Simulation summary

compound; case; theory; remark; shift in electron barrier height (positive if the EWF increases) [eV]
N vacancy in TaN(001)/m-HfO2(001)/TaN(001); 4.2 Å inside the electrode from interface 1, at a site bonded to 6 Ta, 7.5×10¹³ per cm²; HSE; "one site in one model; only its sign was checked against measurements"; -0.04
substitutional C on the O site in the TiN(001)/m-HfO2(010)/TiN(001) metal–insulator–metal stack; 2.2 Å from the electrode's outer plane at interface 1, at a site bonded to 3 Hf + 1 Ti, 9.4×10¹³ per cm²; HSE; "one site in one model; includes another atom's leaving its site; includes a wider rearrangement of the stack; only its sign was checked against measurements"; 0.14
W(110)/m-HfO2(010)/W(110) stack with an interstitial H; 2.0 Å from the electrode's outer plane at interface 1, 9.4×10¹³ per cm²; r²SCAN; "one site in one model; only its sign was checked against measurements"; 0.01
O vacancy in a stack of orthorhombic Hf0.5Zr0.5O2 sandwiched between TiN(111) electrodes with an O excess of 5.6 nm⁻²; 3.8 Å from the electrode's outer plane at interface 2, in the orthorhombic Hf0.5Zr0.5O2, at a site bonded to 1 Hf + 2 Zr, 6.3×10¹³ per cm²; LAK; "one site in one model; the oxide holds a little charge at the Fermi level; only its sign was checked against measurements"; 0.02
Ru on Hf's site in a stack of amorphous HfO2 between Ru(0001) electrodes; 2.1 Å from the electrode's outer plane at interface 1, at a site bonded to 5 O + 3 Ru, 10.5×10¹³ per cm²; HSE; "one site in one model; includes another atom's leaving its site; another form of the defect shifts it differently; includes a wider rearrangement of the stack; includes a false magnetism of the electrode; only its sign was checked against measurements"; 0.32
Pt(111)/m-HfO2(010)/Pt(111) stack with an interstitial O; 1.9 Å from the electrode's outer plane at interface 1, 9.4×10¹³ per cm²; r²SCAN; "one site in one model; only its sign was checked against measurements"; 0.22
La on Mo's site in a stack of amorphous Al2O3 between Mo(110) electrodes; 0.8 Å from the electrode's outer plane at interface 1, at a site bonded to 3 Al + 10 Mo, 8.9×10¹³ per cm²; HSE; "one site in one model; includes a wider rearrangement of the stack; only its sign was checked against measurements"; -0.45
O vacancy in an a-Al2O3 stack contacted on both sides by TiN(001) electrodes; 2.2 Å from the electrode's outer plane at interface 1, at a site bonded to 3 Al + 1 Ti, 8.6×10¹³ per cm²; HSE; "one site in one model; includes a wider rearrangement of the stack; only its sign was checked against measurements"; 0.06
interstitial H in a stack with an a-Al2O3 dielectric and Ru(0001) top and bottom electrodes; 3.1 Å inside the electrode from interface 1, 10.5×10¹³ per cm²; r²SCAN; "one site in one model; only its sign was checked against measurements"; 0.01
Si on Mo's site in a stack of monoclinic HfO2(010) between Mo(110) electrodes with 5.6 more O per nm²; in the electrode's outer plane at interface 1, at a site bonded to 9 Mo + 2 O, 9.4×10¹³ per cm²; GGA-PBEsol; "one site in one model; includes another atom's leaving its site; another form of the defect shifts it differently; includes a wider rearrangement of the stack; only its sign was checked against measurements"; -0.01
interstitial N in a stack of amorphous SiO2 between TaN(001) electrodes with 4.0 more O per nm²; 2.0 Å from the electrode's outer plane at interface 1, 8.0×10¹³ per cm²; GGA-PBEsol; "one site in one model; includes a wider rearrangement of the stack; another form of the defect shifts it differently; only its sign was checked against measurements"; 0.30
Cl_C in the Ti3AlC(001)/m-HfO2(001)/Ti3AlC(001) stack; 0.8 Å inside the electrode from interface 1, at a site bonded to 6 Ti, 7.5×10¹³ per cm²; r²SCAN; "one site in one model; the defect moves or rebonds away from this site; includes a wider rearrangement of the stack; only its sign was checked against measurements"; 0.05
interstitial H in a stack of amorphous Al2O3 between W(110) electrodes; 1.1 Å from the electrode's outer plane at interface 1, 8.8×10¹³ per cm²; HSE; "one site in one model; another form of the defect shifts it differently; only its sign was checked against measurements"; -0.16
La on Mo's site in a stack of amorphous SiO2 between Mo(110) electrodes with 1.8 more O per nm²; 1.6 Å from the electrode's outer plane at interface 1, at a site bonded to 6 Mo + 2 O, 8.9×10¹³ per cm²; r²SCAN; "one site in one model; the defect moves or rebonds away from this site; includes a wider rearrangement of the stack; only its sign was checked against measurements"; -0.59
vacant O site in a stack of non-crystalline SiO2 between TiN(001) contacts with 1.7×10¹⁴ more O atoms per cm²; 2.0 Å from the electrode's outer plane at interface 1, at a site bonded to 2 Si + 1 Ti, 8.6×10¹³ per cm²; r²SCAN; "one site in one model; only its sign was checked against measurements"; 0.02
interstitial O in a stack of monoclinic HfO2(001) between TaC(001) electrodes; 2.6 Å from the electrode's outer plane at interface 1, 7.5×10¹³ per cm²; HSE; "one site in one model; the defect moves or rebonds away from this site; includes a wider rearrangement of the stack; only its sign was checked against measurements"; 0.34